Simulation summary

r²SCAN run on cobalt disilicide (space group Fm-3m), fluorite structure, (110)[001] shear, other stress components relaxed (remark: the structure may change to another form before the highest stress; past the first instability in r2SCAN) finished: min. Si-Si distance at max. stress (neighbors defined at zero strain) = 2.42 Å, largest separation of initially neighboring silicon atoms at the highest stress reached = 3.25 Å, shortest interatomic distance d(Co–Si) at the highest stress for pairs that were neighbours before straining = 2.3 Å, length of the longest original Co–Si bond at the stress maximum = 2.52 Å
r²SCAN run on silicon (space group P6_3/mmc), hexagonal-diamond structure, in tension along [10-10], other stresses relaxed finished: min. Si-Si distance at max. stress (neighbors defined at zero strain) = 2.36 Å, largest separation of initially neighboring silicon atoms at the highest stress reached = 2.73 Å